Calculated properties

When TiNi15Al4 (P4/mmm) (+0.75% biaxial strain in the (110) plane) is calculated with DFT-PBEsol, the calculated VBM–CBM gap is 0.00 eV.

When a nanosheet of SbI3 is calculated with DFT-r2SCAN, the CBM depth below vacuum is 3.93 eV.